Computed values

| compound | space group | method | reflectance (450 nm) [%] | reflectance (550 nm) [%] | reflectance (633 nm) [%] | reflectance (650 nm) [%] |
|---|---|---|---|---|---|---|
| Sr2Ag4In5 | Immm | DFT-r2SCAN | 67 | 70 | 69 | 70 |